Computed values

DFT-PBEsol predicts that AlYF6 (#225) has an average electron effective mass of 0.61 m₀.